Simulation summary

compound & symmetry & functional & result \\
\hline
Pd-Pt-Zn compound PdPt$_{3}$Zn$_{4}$ & I4/mmm, tetragonal & r2SCAN & ε″ (interband, 0.5 eV) 24; ε″ (interband, 0.75 eV) 17; ε″ (interband, 1 eV) 15; ε″ (interband, 1.25 eV) 13; ε″ (interband, 1.5 eV) 13; ε″ (interband, 2 eV) 13 \\
indium selenide (InSe) & I4/mmm, tetragonal & r2SCAN & ε″ (interband, 3 eV) 20; ε″ (interband, 5 eV) 7.5 \\